First-principles data

LAK run on hexagonal WNi₂ intermetallic (space group P6/mmm, #191) finished: cell volume per atom = 12.6 Å^3/atom